DFT results

When trigonal ReV2(10-14) [#164] is calculated with DFT-r2SCAN, the surface energy is 3.57 J/m².
When the (102) surface of FeAl [P4/mmm] is calculated with DFT-r2SCAN, the surface energy is 2.11 J/m².
When MgCu2-type Al2Sc(2 1 1) is calculated with DFT-r2SCAN, the surface energy is 1.50 J/m².
We ran DFT-r2SCAN on the (201) surface of CoGa2Al2 [P4mm] (no spin) and found that its surface energy is 0.91 J/m².
When the (0001) surface of Ta12Nb3Hg3N7 [P-31m] is calculated with DFT-r2SCAN, the surface energy is 0.78 J/m².
When tetragonal TmLaO2Te(1 0 3) [#107] is calculated with DFT-r2SCAN, the surface energy is 0.74 J/m².
When rhombohedral Ca2Ba6As2Te5(10-17) [#166] is calculated with r2SCAN+rVV10, the surface energy is 0.59 J/m².
When pyrochlore Pt2Er2O7(1 1 0) is calculated with DFT-r2SCAN, the surface energy is 2.42 J/m².
When the (321) surface of Zr2Si [I4/mcm] is calculated with r2SCAN+rVV10, the surface energy is 2.45 J/m².
We ran DFT-r2SCAN on hexagonal CuPt(10-10) [#187] and found that its surface energy is 1.75 J/m².
When orthorhombic Mg4As2O(1 0 1) [#62] is calculated with r2SCAN+rVV10, the surface energy is 0.97 J/m².
We ran r2SCAN+rVV10 on orthorhombic AlLi3P2(1 1 0) [#64] and found that its surface energy is 0.88 J/m².
When cubic Li3B3Te2O12(1 1 0) [#230] is calculated with DFT-r2SCAN, the surface energy is 1.39 J/m².
We ran DFT-r2SCAN on rhombohedral ordered SrGa0.5Al0.5(0001) [#160] and found that its surface energy is 0.35 J/m².
We ran DFT-r2SCAN on tetragonal Al2Ga2Ni3(1 1 2) [#139] (no spin) and found that its surface energy is 1.25 J/m².
When monoclinic Zn2Ge3O8(1 1 1) [#9] is calculated with DFT-r2SCAN (remark: may be polar), the surface energy is 1.70 J/m².
We ran r2SCAN+D4 on the (100) surface of BiCu2SbSe2S2 [Pmn21] and found that its surface energy is 0.47 J/m².
We ran r2SCAN+rVV10 on orthorhombic Ag2Tb5Sb(0 1 0) [#33] and found that its surface energy is 1.20 J/m².
We ran r2SCAN+rVV10 on trigonal AuFr2(01-13) [#164] and found that its surface energy is 0.14 J/m².
We ran DFT-r2SCAN on hexagonal Ni5MnGe3(10-12) [#193] and found that its surface energy is 1.46 J/m².
When orthorhombic IrNiCa(2 1 1) [#74] (no spin) is calculated with DFT-PBEsol, the surface energy is 1.70 J/m².
We ran DFT-r2SCAN on cubic SnIrPa(1 0 0) [#216] and found that its surface energy is 1.39 J/m².
We ran r2SCAN+rVV10 on the (010) surface of Cs2Zn3Se4 [Ibam] and found that its surface energy is 0.39 J/m².
When the (110) surface of W2Be3Si [Cmcm] is calculated with DFT-r2SCAN, the surface energy is 2.55 J/m².